With r2SCAN molecular dynamics, we obtain for one impact of a neutral 75 eV Ar atom on rearranged form of bare β-Si3N4(0001) (incident along the normal, aimed at a point 0.1 Å from the highest Si atom, on a line that passes 0.10 Å from Si 0.6 Å below the top and 1.66 Å from N at the top, slab at 0 K, depths below the host's highest atom, negative above it) (remark: one trajectory, not a mean) a kinetic energy of the substrate at t = 254.3 fs of 8.16 eV.
Calculations on one impact of a neutral 25 eV Ar atom on Si(111), with one H on each top Si atom, after 5.2 exchanges per nm² of H for Cl (incident along the normal, on a line that passes 1.16 Å from Cl 2.0 Å above the top and 1.16 Å from Si 0.1 Å below the top, slab at 0 K, depths below the host's highest atom, negative above it) with r2SCAN molecular dynamics (remark: one trajectory, not a mean) yield a kinetic energy of the substrate at t = 1.2 fs of 0.00 eV, a kinetic energy of the substrate at t = 7.1 fs of 0.00 eV, a kinetic energy of the substrate at t = 13 fs of 0.01 eV, a kinetic energy of the substrate at t = 19 fs of 0.30 eV, a kinetic energy of the substrate at t = 24.1 fs of 2.19 eV and a kinetic energy of the substrate at t = 26.8 fs of 4.27 eV.